Calculated properties

## bare Ru(0001), ordered monolayer of the alkyne C6H10 (R-C≡CH → RCC* + ½ H2, R = butyl)
optB88-vdW on rev-vdW-DF2 geometries results
remark: not checked against measurements; a small difference, which magnifies errors
differential reaction energy per molecule from 3.97 to 4.54 molecules/nm² (negative = favorable): -2.1 eV
differential reaction energy per molecule from 4.54 to 5.29 molecules/nm² (negative = favorable): -2.6 eV

## clean (111) facet of Cu$_2$O, ordered monolayer of the amine C10H6F17N (R-NH2 → RNH2*, R = 1H,1H,2H,2H-perfluorodecyl)
rev-vdW-DF2 results
remark: not checked against measurements; a non-stoichiometric surface may be more stable; a small difference, which magnifies errors; at one density or more, includes a rearrangement of the surface
differential reaction energy per molecule from 2.15 to 3.23 molecules/nm² (negative = favorable): -2.4 eV

## a-Al$_2$O$_3$ slab with 7.2 surface OH per nm², inhibitor layer of methanethiol (bound by MeSH + OH* → CH3S* + H2O), simulation cell cross-section 1.11 nm²
ωB97M-V//r²SCAN+rVV10 results
remark: r2SCAN+rVV10 missed its lab check on layers' densities and losses; one patch of a glass that a learned potential made; the full layer is unfavourable at 200 °C and 100 Pa; the slab has a lower form
reaction energy per added molecule from 3.6 to 4.5 per nm²: 0.34 eV
reaction energy per added molecule from 4.5 to 5.4 per nm²: 0.67 eV

## clean copper (111) surface, inhibitor layer of trimethylamine (bound by NMe3 → C3H8N* + ½ H2), simulation cell cross-section 1.48 nm²
RPBE//r²SCAN+rVV10 results
remark: r2SCAN+rVV10 missed its lab check on layers' densities and losses; the full layer is unfavourable at 200 °C and 100 Pa; this layer may not form
reaction energy per added molecule from 2 to 2.7 per nm²: 1.77 eV
reaction energy per added molecule from 2.7 to 3.4 per nm²: 2.55 eV

## bare wurtzite ZnO(10-10), ordered monolayer of the phosphonic acid C12H27O3P (R-PO(OH)2 → RPO3H* + H*, R = dodecyl, H* on a surface anion)
r²SCAN+rVV10 on rev-vdW-DF2 geometries results
remark: not checked against measurements; a small difference, which magnifies errors; at one density or more, protons moved, so the layer isn't quite the equation's product
differential reaction energy per molecule from 2.39 to 2.98 molecules/nm² (negative = favorable): -3.9 eV

## bare anatase TiO$_2$(101) slab, ordered monolayer of the sulfonic acid C4H10O3S (R-SO3H → RSO3* + H*, R = butyl, H* on a surface anion)
r²SCAN+rVV10 on rev-vdW-DF2 geometries results
remark: not checked against measurements; a small difference, which magnifies errors
differential reaction energy per molecule from 2.58 to 3.45 molecules/nm² (negative = favorable): -2.0 eV
differential reaction energy per molecule from 3.45 to 5.17 molecules/nm² (negative = favorable): -1.2 eV

## bare monoclinic HfO$_2$($\bar{1}$11) substrate, ordered monolayer of the carboxylic acid C12H24O3 (R-COOH → RCOO* + H*, R = 11-hydroxyundecyl, H* on a surface anion)
r²SCAN+rVV10 on rev-vdW-DF2 geometries results
remark: not checked against measurements; a small difference, which magnifies errors
differential reaction energy per molecule from 2.29 to 4.58 molecules/nm² (negative = favorable): -2.9 eV

## methylated amorphous SiO2 (a model of SiOCH), with 2.8 Si-CH3 and 1.4 OH per nm², inhibitor layer of aniline (bound by aniline → C6H6N* + H*, opening a bond of the surface), 1.45 nm² cell
ωB97M-V//r²SCAN+rVV10 results
remark: r2SCAN+rVV10 missed its lab check on layers' densities and losses; one patch of a glass that a learned potential made; sensitive to the site; the slab may have a lower form; this layer may not form
reaction energy per added molecule from 0 to 0.7 per nm²: -0.97 eV
reaction energy per added molecule from 0.7 to 1.4 per nm²: -0.69 eV
reaction energy per added molecule from 1.4 to 2.1 per nm²: -0.44 eV
reaction energy per added molecule from 2.1 to 2.8 per nm²: -0.19 eV
reaction energy per added molecule from 2.8 to 3.4 per nm²: -0.44 eV
reaction energy per added molecule from 3.4 to 4.1 per nm²: -0.37 eV